First-principles data

According to one-shot HSE06 on r2SCAN+rVV10 orbitals and geometries, a vacuum-separated ZrO2 (-111) slab containing 6 cation layers and constructed from the monoclinic structure (space group P21/c) (bare, doped with 1 N for O and 1 F for O per 44 Å² cell, dopants in the second cation layer) (remark: the same calculation in r2SCAN+rVV10 missed its lab check) has a segregation energy E_seg relative to the slab center (negative = favorable) of -0.098 eV per N.